orthorhombic Ca2MnWN4 in Pmn21 (T = 300 K) was studied in DFT (r2SCAN), where its lattice thermal conductivity equals 9.0 W/(m K), its isotopically pure lattice thermal conductivity equals 9.0 W/(m K), its lattice thermal conductivity in 100 nm grains equals 5.4 W/(m K), its lattice thermal diffusivity equals 4.3 mm²/s, its isochoric heat capacity equals 2.09 MJ/(m³ K) and its heat capacity weighted anharmonic linewidth percent of frequency equals 1.8.

Within DFT (r2SCAN), O3-NaScO2 in R-3m (at 600 K) is found to have a lattice thermal conductivity (a) of 7.0 W/(m K), a lattice thermal conductivity (b) of 7.0 W/(m K) and a lattice thermal conductivity (c) of 3.3 W/(m K).

Within DFT (r2SCAN), orthorhombic MgRuO4 in Pnc2 (T = 600 K) is found to have a lattice thermal conductivity of 4.5 W/(m K), an isotopically pure lattice thermal conductivity of 4.6 W/(m K), a lattice thermal conductivity in 100 nm grains of 3.8 W/(m K), a lattice thermal diffusivity of 1.3 mm²/s, an isochoric heat capacity of 3.62 MJ/(m³ K) and a heat capacity weighted anharmonic linewidth percent of frequency of 4.1.

Within r2SCAN+U, orthorhombic AgNiAuO4 in Imma (T = 300 K) is found to have a lattice thermal conductivity of 2.3 W/(m K), an isotopically pure lattice thermal conductivity of 2.3 W/(m K), a lattice thermal conductivity in 100 nm grains of 1.8 W/(m K), a lattice thermal diffusivity of 0.85 mm²/s, an isochoric heat capacity of 2.73 MJ/(m³ K) and a heat capacity weighted anharmonic linewidth percent of frequency of 6.3.

triclinic V2Si2O7 in P-1 (T = 600 K) was studied in r2SCAN+U, where its lattice thermal conductivity equals 4.0 W/(m K), its isotopically pure lattice thermal conductivity equals 4.0 W/(m K), its lattice thermal conductivity in 100 nm grains equals 3.3 W/(m K), its lattice thermal diffusivity equals 1.2 mm²/s, its isochoric heat capacity equals 3.35 MJ/(m³ K) and its heat capacity weighted anharmonic linewidth percent of frequency equals 5.2.

rhombohedral GaAl2VO6 in R3 (T = 300 K) was studied in r2SCAN+U, where its lattice thermal conductivity equals 12 W/(m K), its isotopically pure lattice thermal conductivity equals 12 W/(m K), its lattice thermal conductivity in 100 nm grains equals 7.4 W/(m K), its lattice thermal diffusivity equals 3.8 mm²/s, its isochoric heat capacity equals 3.13 MJ/(m³ K) and its heat capacity weighted anharmonic linewidth percent of frequency equals 1.4.

tetragonal praseodymium oxybromide in P4/nmm (T = 600 K) was studied in r2SCAN+rVV10, where its lattice thermal conductivity equals 2.8 W/(m K), its isotopically pure lattice thermal conductivity equals 2.8 W/(m K), its lattice thermal conductivity in 100 nm grains equals 2.5 W/(m K), its lattice thermal diffusivity equals 1.5 mm²/s, its isochoric heat capacity equals 1.94 MJ/(m³ K) and its heat capacity weighted anharmonic linewidth percent of frequency equals 2.9.

hexagonal molybdic oxide in P63/m (T = 300 K) was studied in DFT (r2SCAN), where its lattice thermal conductivity (a) equals 1.7 W/(m K), its lattice thermal conductivity (b) equals 1.7 W/(m K) and its lattice thermal conductivity (c) equals 8.8 W/(m K).

cubic AlCr5Se8 in F-43m (T = 300 K) was studied in DFT (r2SCAN), where its lattice thermal conductivity equals 9.9 W/(m K), its isotopically pure lattice thermal conductivity equals 10 W/(m K), its lattice thermal conductivity in 100 nm grains equals 4.3 W/(m K), its lattice thermal diffusivity equals 5.5 mm²/s, its isochoric heat capacity equals 1.81 MJ/(m³ K) and its heat capacity weighted anharmonic linewidth percent of frequency equals 0.62.

orthorhombic LiSi2N3 in Cmc21 (T = 600 K) was studied in DFT (r2SCAN), where its lattice thermal conductivity (a) equals 21 W/(m K), its lattice thermal conductivity (b) equals 28 W/(m K) and its lattice thermal conductivity (c) equals 28 W/(m K).

tetragonal AgCuCdSnSe4 in I-4 (T = 300 K) was studied in r2SCAN+rVV10, where its lattice thermal conductivity (a) equals 1.3 W/(m K), its lattice thermal conductivity (b) equals 1.3 W/(m K) and its lattice thermal conductivity (c) equals 1.2 W/(m K).

Within DFT (r2SCAN), wolframite-type scandium tantalate (T = 600 K) is found to have a lattice thermal conductivity (a) of 4.8 W/(m K), a lattice thermal conductivity (b) of 3.4 W/(m K) and a lattice thermal conductivity (c) of 5.8 W/(m K).

Within DFT (r2SCAN), cubic Ba2ZrSnO6 in Fm-3m (T = 600 K) is found to have a lattice thermal conductivity of 4.1 W/(m K), an isotopically pure lattice thermal conductivity of 4.2 W/(m K), a lattice thermal conductivity in 100 nm grains of 3.4 W/(m K), a lattice thermal diffusivity of 1.5 mm²/s, an isochoric heat capacity of 2.71 MJ/(m³ K) and a heat capacity weighted anharmonic linewidth percent of frequency of 4.3.

Within DFT (r2SCAN), monoclinic Li3RuO4 in P2/c (T = 300 K) is found to have a lattice thermal conductivity of 3.7 W/(m K), an isotopically pure lattice thermal conductivity of 3.7 W/(m K), a lattice thermal conductivity in 100 nm grains of 2.9 W/(m K), a lattice thermal diffusivity of 1.0 mm²/s, an isochoric heat capacity of 3.54 MJ/(m³ K) and a heat capacity weighted anharmonic linewidth percent of frequency of 4.9.

triclinic Cu4In3AlSe8 in P1 (T = 300 K) was studied in DFT (r2SCAN), where its lattice thermal conductivity (a) equals 4.9 W/(m K), its lattice thermal conductivity (b) equals 5.3 W/(m K) and its lattice thermal conductivity (c) equals 5.2 W/(m K).

orthorhombic PdPtS2 in Pmmm (T = 600 K) was studied in DFT (r2SCAN), where its lattice thermal conductivity equals 24 W/(m K), its isotopically pure lattice thermal conductivity equals 25 W/(m K), its lattice thermal conductivity in 100 nm grains equals 13 W/(m K), its lattice thermal diffusivity equals 11 mm²/s, its isochoric heat capacity equals 2.13 MJ/(m³ K) and its heat capacity weighted anharmonic linewidth percent of frequency equals 0.68.

InGa7Sb8 in F-43m (at 300 K) was studied in r2SCAN+rVV10, where its lattice thermal conductivity equals 21 W/(m K), its isotopically pure lattice thermal conductivity equals 21 W/(m K), its lattice thermal conductivity in 100 nm grains equals 7.0 W/(m K), its lattice thermal diffusivity equals 15 mm²/s, its isochoric heat capacity equals 1.35 MJ/(m³ K) and its heat capacity weighted anharmonic linewidth percent of frequency equals 0.53. When Ga0.875In0.125Sb (alloy, F-43m) is measured, the thermal conductivity is 0.08 W/(cm K) (polycrystal, 300 K).

triclinic calcium pyroniobate in P-1 (T = 300 K) was studied in DFT (r2SCAN), where its lattice thermal conductivity (a) equals 2.6 W/(m K), its lattice thermal conductivity (b) equals 2.4 W/(m K) and its lattice thermal conductivity (c) equals 2.6 W/(m K).

Ba2YInO5 in Cmc21 (at 300 K) was studied in DFT (r2SCAN), where its lattice thermal conductivity equals 2.5 W/(m K), its isotopically pure lattice thermal conductivity equals 2.5 W/(m K), its lattice thermal conductivity in 100 nm grains equals 2.0 W/(m K), its lattice thermal diffusivity equals 1.1 mm²/s, its isochoric heat capacity equals 2.14 MJ/(m³ K) and its heat capacity weighted anharmonic linewidth percent of frequency equals 3.4.

Within r2SCAN+rVV10, monoclinic Nb2PtSe2S4 in C2/m (T = 300 K) (remark: metallic, and in good metals electrons carry most of the heat; the lattice part leaves out scattering by electrons, so may be too high) is found to have a lattice thermal conductivity of 15 W/(m K), an isotopically pure lattice thermal conductivity of 15 W/(m K), a lattice thermal conductivity in 100 nm grains of 7.9 W/(m K), a lattice thermal diffusivity of 8.3 mm²/s, an isochoric heat capacity of 1.83 MJ/(m³ K) and a heat capacity weighted anharmonic linewidth percent of frequency of 0.75.

rhombohedral Tl2Nb6VCl18 in R-3 (T = 600 K) was studied in r2SCAN+U, where its lattice thermal conductivity equals 0.31 W/(m K), its isotopically pure lattice thermal conductivity equals 0.31 W/(m K), its lattice thermal conductivity in 100 nm grains equals 0.30 W/(m K), its lattice thermal diffusivity equals 0.17 mm²/s, its isochoric heat capacity equals 1.77 MJ/(m³ K) and its heat capacity weighted anharmonic linewidth percent of frequency equals 7.3.

tetragonal ordered MgSe0.5S0.5 in P-4m2 (T = 600 K) was studied in DFT (r2SCAN), where its lattice thermal conductivity (a) equals 9.8 W/(m K), its lattice thermal conductivity (b) equals 9.8 W/(m K) and its lattice thermal conductivity (c) equals 7.7 W/(m K).

Within DFT (r2SCAN), orthorhombic ScNbCo2Bi2 in Pmn21 (T = 300 K) is found to have a lattice thermal conductivity of 11 W/(m K), an isotopically pure lattice thermal conductivity of 11 W/(m K), a lattice thermal conductivity in 100 nm grains of 6.3 W/(m K), a lattice thermal diffusivity of 5.4 mm²/s, an isochoric heat capacity of 2.05 MJ/(m³ K) and a heat capacity weighted anharmonic linewidth percent of frequency of 0.53.

Within DFT (r2SCAN), tetragonal ZnCr5S8 in I-4m2 (T = 300 K) is found to have a lattice thermal conductivity of 12 W/(m K), an isotopically pure lattice thermal conductivity of 12 W/(m K), a lattice thermal conductivity in 100 nm grains of 5.6 W/(m K), a lattice thermal diffusivity of 6.0 mm²/s, an isochoric heat capacity of 2.03 MJ/(m³ K) and a heat capacity weighted anharmonic linewidth percent of frequency of 0.70.